HSE03 run on MoSe2 (molybdenum diselenide), nanosheet, +1.2% in-plane uniaxial strain perpendicular to the shortest lattice vector finished: ionization potential (IP) = 5.63 eV
SCAN run on W2SSe3, nanosheet, ΔL/L0 = +3% along the in-plane direction orthogonal to a shortest lattice vector, other dimensions clamped (remark: doubtful) finished: ionization potential (IP) = 5.37 eV
HSE06 run on CdMnCl4, nanosheet, -1% in-plane uniaxial strain perpendicular to the shortest lattice vector finished: ionization potential (IP) = 7.83 eV
HSE06@PBE run on HgSbSeS2, nanosheet, biaxial strain ε∥ = +0.8% finished: ionization potential (IP) = 6.44 eV
PBE run on Mo2SSe3, nanosheet (remark: doubtful) finished: ionization potential (IP) = 5.29 eV
PBEsol run on GeSb2Se2Te2, nanosheet (remark: doubtful) finished: ionization potential (IP) = 4.38 eV
PBE run on Ge2BiSb3Te8, sheet (remark: doubtful) finished: ionization potential (IP) = 4.57 eV
LDA run on AsSbSeTe2, nanosheet (remark: doubtful) finished: ionization potential (IP) = 5.58 eV